Computed values

Compound, Space group, System, Method, Remark, κL at 200 K [W/(m K)], κL at 400 K [W/(m K)], κL at 600 K [W/(m K)]
alpha-Al2O3, -, "O-site C (CO), defect charge -2, conc. 1E20 cm-3, w/o free-carrier scattering, directional avg.", r2SCAN + T-matrix and Boltzmann transport, this method missed its lab check on dopants that give free carriers; the defect's scattering is probably a little low; the change in the bonds probably reaches beyond the atoms calculated, 60.9, 24.3, 16.0
ZnInGaO4, "R3m, No. 160", "vacancy on O's site, direction-averaged, ordered crystal model, O site in a 3 Ga/1 Zn coordination shell, defect charge q = +2, N_def = 1×10^20 cm^-3, phonon-electron scattering omitted", HSE06 (partly with r2SCAN force constants) + T-matrix and Boltzmann transport, "the same calculation in r2SCAN missed its lab check on dopants that give free carriers; the defect's scattering is probably a little low; the change in the bonds probably reaches beyond the atoms calculated; the real, disordered material conducts heat much less well; a lower structure may have been missed; this charge state may not be the stable one", 32.5, 15.1, 9.92
cubic GaAs, -, "Mo interstitial (Mo_{i}), neutral charge state, defect density 1×10²⁰ cm⁻³", HSE06 (partly with r2SCAN force constants) + T-matrix and Boltzmann transport, "the same calculation in r2SCAN missed its lab check; from a small supercell, whose images affect the defect strongly", 32.3, 19.0, 13.6
zinc-blende GaP, -, "Ga-site Na (NaGa), charge -2, defect conc. 1E20 cm-3, w/o free-carrier scattering", PBEsol (partly with r2SCAN force constants) + T-matrix and Boltzmann transport, the same calculation in r2SCAN missed its lab check on dopants that give free carriers; the defect's scattering is probably a little low, 41.6, 24.0, 17.4
BN, F-43m, "interstitial Al, charge +3, no free-carrier scattering, 1e20 defects/cm³", PBEsol (partly with r2SCAN force constants) + T-matrix and Boltzmann transport, the same calculation in r2SCAN missed its lab check on dopants that give free carriers; the defect's scattering is probably a little low, 565, 227, 183
bixbyite In2O3, "Ia-3, No. 206", "vacancy on O's site, charge +2, defect conc. 1E20 cm-3, w/o free-carrier scattering", PBEsol (partly with r2SCAN force constants) + T-matrix and Boltzmann transport, the same calculation in r2SCAN missed its lab check on dopants that give free carriers; the defect's scattering is probably a little low; the change in the bonds probably reaches beyond the atoms calculated; a lower structure may have been missed; this charge state may not be the stable one, 17.7, 8.32, 5.70
wurtzite GaN, "P63mc, No. 186", "B interstitial (B_{i}), defect charge +3, conc. 1E20 cm-3, w/o free-carrier scattering, directional avg.", HSE06 (partly with r2SCAN force constants) + T-matrix and Boltzmann transport, "the same calculation in r2SCAN missed its lab check on dopants that give free carriers; the defect's scattering is probably a little low; from a small supercell, whose images affect the defect strongly", 96.3, 56.2, 42.6
diamond (C), -, "substitutional O dopant (OC), 1 × 10²⁰ cm⁻³ defects in the -1 charge state, 1 unpaired electron each, excluding scattering by free carriers", HSE06 (partly with r2SCAN force constants) + T-matrix and Boltzmann transport, "the same calculation in r2SCAN missed its lab check on dopants that give free carriers; leaves out scattering by the defect's spin or reorientation; rough, as its spin state depends on the k-points", 1570, 594, 482